Compound	Space group	Case	Method	Remark	Result
beta-Ga2O3	C2/m	As on O's site, threefold (two tetrahedral Ga neighbors) O site, charge -1, As relaxed off the site, no free-carrier scattering, 1e20 defects/cm³, averaged over directions	HSE06 (partly with r²SCAN force constants) + T-matrix and Boltzmann transport	the same calculation in r2SCAN missed its lab check on dopants that give free carriers; the defect's scattering is probably a little low	300 K lattice thermal conductivity with phonon MFPs boundary-limited to 20 nm 4.59 W m-1 K-1; 300 K lattice thermal conductivity with phonon MFPs boundary-limited to 100 nm 6.81 W m-1 K-1; 300 K lattice thermal conductivity with phonon MFPs boundary-limited to 1000 nm 10.0 W m-1 K-1
4H-SiC	-	Se-for-C substitution (Se_C), 4H, C(h) site, neutral defects at 1×10²⁰ cm⁻³, directionally averaged	r²SCAN + T-matrix and Boltzmann transport	this method missed its lab check	κ_L (300 K, defect mass perturbation only) 192 W m-1 K-1; lattice thermal conductivity at room temperature with defect scattering from force-constant changes only 272 W m-1 K-1
ZnInGaO4	R3m	Ti-for-Zn substitution (Ti_Zn), ordered cell, defect charge +2, defect density 1e20 cm⁻³, scattering by free carriers not included	r²SCAN + T-matrix and Boltzmann transport	this method missed its lab check on dopants that give free carriers; the defect's scattering is probably a little low; the real, disordered material conducts heat much less well	κ_L (⊥ c, 300 K) 23.5 W m-1 K-1; lattice thermal conductivity along the c axis at room temperature 17.6 W m-1 K-1
C	Fd-3m	V on C's site, charge +1, V relaxed off the site, no free-carrier scattering	HSE06 (partly with r²SCAN force constants) + T-matrix and Boltzmann transport	the same calculation in r2SCAN missed its lab check on dopants that give free carriers; from a small supercell, whose images affect the defect strongly	k_L (300 K, defect conc. 1e17 cm⁻³) 2590 W m-1 K-1; phononic thermal conductivity at room temperature with 1 × 10¹⁸ defects per cubic centimeter 2390 W m-1 K-1; 300 K lattice thermal conductivity at a defect density of 1E19 cm-3 1610 W m-1 K-1; lattice contribution to the thermal conductivity at room temperature with 1 × 10²⁰ defects per cm³ 637 W m-1 K-1
wurtzite AlN	P6_3mc	Zr-for-Al substitution (Zr_Al), defects of charge +1, no scattering by free electrons or holes, mean over crystal directions	r²SCAN + T-matrix and Boltzmann transport	this method missed its lab check on dopants that give free carriers; the defect's scattering is probably a little low	k_L (300 K, defect conc. 1e17 cm⁻³) 343 W m-1 K-1; phononic thermal conductivity at room temperature with 1 × 10¹⁸ defects per cubic centimeter 331 W m-1 K-1; 300 K lattice thermal conductivity at a defect density of 1E19 cm-3 269 W m-1 K-1; lattice contribution to the thermal conductivity at room temperature with 1 × 10²⁰ defects per cm³ 141 W m-1 K-1; phononic thermal conductivity at room temperature with 1 × 10²¹ defects per cubic centimetre 45.0 W m-1 K-1
periclase (MgO)	-	Al-for-Mg substitution (Al_Mg), defect charge +1, carrier-phonon scattering not included	r²SCAN + T-matrix and Boltzmann transport	this method missed its lab check on dopants that give free carriers; the defect's scattering is probably a little low	k_L (300 K, defect conc. 1e17 cm⁻³) 53.8 W m-1 K-1; phononic thermal conductivity at room temperature with 1 × 10¹⁸ defects per cubic centimeter 53.7 W m-1 K-1; 300 K lattice thermal conductivity at a defect density of 1E19 cm-3 53.3 W m-1 K-1; lattice contribution to the thermal conductivity at room temperature with 1 × 10²⁰ defects per cm³ 49.9 W m-1 K-1; phononic thermal conductivity at room temperature with 1 × 10²¹ defects per cubic centimetre 36.1 W m-1 K-1
zinc-blende InP	-	Ca-for-In substitution (Ca_In), N_defect = 1e20 cm^-3, charge state -1, free-carrier scattering omitted	r²SCAN + T-matrix and Boltzmann transport	this method missed its lab check on dopants that give free carriers	κ_L (300 K, defect mass perturbation only) 37.8 W m-1 K-1